DFT results

PET-OMAD-S (machine-learned potential) gives ScHfZn2 (space group #225) an energy of formation of -0.3 eV/atom.
DFT-r2SCAN predicts that Mg2Sc2Cu (space group #139) has a density of states within about 0.2 eV of the Fermi level of 0.633 states/eV per atom.
PET-OMAD-S (machine-learned potential) predicts that NbW2Mo (space group #225) has an energy of formation of 0.0 eV/atom.
DFT-r2SCAN predicts that Hf2ZrCo4Si4 (space group #71) has an energy of formation of -0.8 eV/atom.
DFT-HSE06 predicts that SrGaTaO5 (space group C2/c) has an energy of formation of -2.8 eV/atom.
DFT-HSE06 gives Np2NSb (space group #166) a net moment of 2.1 μB/atom.
rev-vdW-DF2 predicts that the point defect Te(Si) in zinc metasilicate (space group #72) (substitution level 1/8) has a computed widest gap near the Fermi level of 3.454 eV and a computed gap between filled and empty levels of 3.454 eV.
DFT-HSE06 gives RhNiAl2 (space group #225) (remark: doubtful: it includes the strain energy of another functional's geometry) an energy of formation of -1.0 eV/atom.
DFT-HSE06 predicts that Hf2Zr5TaON7 (space group #1) (intermediate pair) has a density of states within about 0.4 eV of the Fermi level of 0.246 states/eV per atom.
DFT-HSE06 gives Cl substituting for Se (next to 2 Bi, 1 La and 3 Li) in Li2LaBiSe4 (space group P2/m) (1 in 16) (remark: doubtful) a substitution energy of 0.0 eV.
rev-vdW-DF2 predicts that ZrTi4Ir(100) (space group #12) (d_slab = 8.1 Å) (remark: doubtful: it includes the strain energy of another functional's geometry) has a surface energy of 2.5 J/m2.
PET-OMat-S (machine-learned potential) predicts that AgHg2AlS4 (space group #121) has a shear modulus (Hill average) of 18.36 GPa, a Young's modulus (Hill average) of 49.60 GPa, an elastic constant C11 of 71.18 GPa, an elastic constant C12 of 48.79 GPa, an elastic constant C13 of 48.05 GPa and an elastic constant C33 of 67.41 GPa.